HSE06 hybrid DFT gives CsNaPdH2 (space group I4mm) (-1.5% biaxial strain in the (001) plane) a calculated direct gap E$_{g}$,dir of 1.583 eV.